Simulation summary

rhombohedral Pb2MgSn2Te5 (space group R-3m) by DFT-r2SCAN → ΔE_f -0.48 eV atom⁻¹
orthorhombic silicon disulfide (space group Ibam), +1% uniaxial strain along [001] by LC-ωPBE → calculated band gap E_g 9.21 eV
tetragonal YbScRh2Te2 (space group P-4m2) by SCAN+rVV10 → near-Fermi-level density of states (DOS, window half-width ≈ 0.2 eV) 0.526 states/eV per atom
rhombohedral In3Al4As4Bi3 (space group R3m) by vdW-DF-C09 (remark: doubtful: it includes the strain energy of another functional's geometry) → ΔE_f -0.10 eV atom⁻¹
TiZr2Rh4Zn (space group R-3m) by DFT-r2SCAN → ρ_calc 9.191 g/cm³, mean nearest-neighbour distance 2.672 Å, lattice parameter along the a axis 4.490 Å, unit cell dimension c 21.96 Å, average Ti-site bond length (8 nearest neighbors) 2.685 Å
rhombohedral Ti4Ru (space group R-3m) by SCAN → reflectance (589 nm) 55.92 %, n(589 nm) 4.053, extinction coefficient k at 589 nm 3.354, n(193 nm) 0.934, extinction coefficient k at 193 nm 2.442
Au2ScInS4 (space group P2221) by DFT-r2SCAN → calculated band gap E_g 1.38 eV
tetragonal MgZrF6 (magnesium hexafluorozirconate) (space group P4/mmm), +2.4% biaxial strain in the (001) plane by DFT (LDA) → E_strained − E_unstrained 15.17 meV/atom, average in-plane normal stress (+ tensile, − compressive) 5.936 GPa
orthorhombic Na2InGaSe4 (space group Amm2) by sX-LDA → effective mass of electrons 0.18 m_e
C13H10N4O5 (space group C2) by HSE06+D3 → calculated band gap E_g 2.96 eV
trigonal CoNiAl (space group P3m1) by DFT-HSE06 (remark: doubtful: the cell isn't fully relaxed) → calculated band gap E_g 0.00 eV
cubic RaSrCaFeSe6 (space group F-43m) by DFT-HSE06 → calculated band gap E_g 0.00 eV
tetragonal ZrPt2Si2 (space group I4/mmm) by SevenNet-l3i5 (machine-learned potential) (remark: without LO-TO splitting) → highest optical phonon frequency at Γ 509 cm-1
tetragonal CaMnSb2 (space group P4/nmm), +3% biaxial strain in the (001) plane by DFT-PBEsol → magnetization M 0.00 μB/atom
rhombohedral CaMnCl6 (space group R-3) by SCAN+rVV10 → effective mass of electrons 2.78 m_e
Y2Cu2In (space group P4/mbm), +0.8% uniaxial strain along [110] by SG4 → volume 20.6 A^3/atom